Calculated properties

DFT (r2SCAN) predicts that the (311) Zr$_{9}$S surface (space group #70) has a specific surface energy of 1.61 J/m2.
r²SCAN+rVV10 gives the (010) Sr$_{8}$BiSb$_{3}$Se$_{2}$ surface (space group #5) (remark: perhaps lowered by a distortion) a specific surface energy of 0.63 J/m2.
r²SCAN+rVV10 gives the (001) surface of KSrBi (space group Pnma) a specific surface energy of 0.49 J/m2.
DFT (r2SCAN) predicts that the (110) LiFeSi$_{2}$ surface (space group #225) (without spin polarization) has a specific surface energy of 0.96 J/m2.
DFT (r2SCAN) predicts that the (131) surface of Li2SiO3 (space group C2/m) has a specific surface energy of 0.86 J/m2.
r²SCAN+rVV10 predicts that the (10$\bar{2}$) Ca$_{2}$AlGeO$_{6}$ surface (space group #14) has a specific surface energy of 1.36 J/m2.
r²SCAN+rVV10 predicts that the (11$\bar{2}$0) AgGe$_{2}$SbTe$_{4}$ surface (space group #160) has a specific surface energy of 0.49 J/m2.
DFT (PBEsol) gives the (112) WRe surface (space group #129) a specific surface energy of 3.51 J/m2.
DFT (r2SCAN) gives the (112) surface of CuAu2TaTe4 (space group P-42c) a specific surface energy of 0.41 J/m2.
DFT (r2SCAN) gives the (116) Mn$_{3}$Co$_{4}$Ge surface (space group #139) a specific surface energy of 2.23 J/m2.
DFT (r2SCAN) gives the (111) AlCr$_{2}$Te$_{4}$ surface (space group #227) a specific surface energy of 0.44 J/m2.
DFT (r2SCAN) gives the (213) surface of CaSm2Se4 (space group I-42d) (remark: perhaps lowered by a distortion) a specific surface energy of 0.66 J/m2.
DFT (r2SCAN) gives the (10$\bar{1}$1) RbZn$_{2}$InO$_{4}$ surface (space group #166) a specific surface energy of 0.68 J/m2.
DFT (r2SCAN) predicts that the (001) Ag$_{2}$ZnI$_{4}$ surface (space group #82) has a specific surface energy of 0.12 J/m2.
DFT (r2SCAN) gives the (114) surface of Be3SiAs2Se2 (space group P-4m2) a specific surface energy of 0.78 J/m2.
DFT (r2SCAN) gives the (0001) GeSi$_{8}$As$_{7}$ surface (space group #164) a specific surface energy of 0.03 J/m2.
r²SCAN+rVV10 predicts that the (010) SmHgW$_{2}$O$_{8}$ surface (space group #2) (remark: may be polar) has a specific surface energy of 0.76 J/m2.
r²SCAN+U predicts that the (11$\bar{2}$3) TiVO$_{3}$ surface (space group #161) has a specific surface energy of 1.57 J/m2.
r²SCAN+rVV10 predicts that the (111) CdZn$_{2}$I$_{6}$ surface (space group #43) has a specific surface energy of 0.14 J/m2.
r²SCAN+rVV10 predicts that the (110) Sr$_{8}$As$_{5}$Br surface (space group #82) (same facet, different termination) (remark: may be polar) has a specific surface energy of 0.77 J/m2.
DFT (r2SCAN) gives the (10$\bar{1}$2) ScS surface (space group #194) a specific surface energy of 1.11 J/m2.
DFT (r2SCAN) predicts that the (100) Cs$_{5}$SiBiAs$_{2}$ surface (space group #62) has a specific surface energy of 0.16 J/m2.
r²SCAN+rVV10 gives the (331) zincblende BP surface (remark: may be polar) a specific surface energy of 2.64 J/m2.
DFT (r2SCAN) predicts that the (110) Mn$_{7}$Ni$_{4}$Al$_{5}$ surface (space group #99) has a specific surface energy of 1.77 J/m2.
DFT (PBEsol) gives the (0001) NaLa$_{2}$Si$_{2}$SBr surface (space group #160) a specific surface energy of 0.29 J/m2.
r²SCAN+rVV10 predicts that the (103) surface of Be6SnTe8 (space group P-42m) (remark: may be polar) has a specific surface energy of 0.59 J/m2.
DFT (r2SCAN) predicts that the (1$\bar{1}$1) Fe$_{3}$CoSi$_{4}$ surface (space group #1) has a specific surface energy of 2.22 J/m2.
DFT (r2SCAN) predicts that the (10$\bar{1}$1) C40 TaSi$_{2}$ surface has a specific surface energy of 1.99 J/m2.
DFT (r2SCAN) gives the (001) Os$_{4}$AlSi$_{3}$ surface (space group #123) a specific surface energy of 2.17 J/m2.
r²SCAN+rVV10 predicts that the (001) surface of LaSbTe3 (space group Pnma) has a specific surface energy of 0.40 J/m2.
DFT (r2SCAN) gives the (110) surface of Mg3Sb2 (space group I41/acd) a specific surface energy of 0.50 J/m2.
DFT (r2SCAN) predicts that the (110) ZrPd$_{2}$ surface (space group #139) has a specific surface energy of 1.51 J/m2.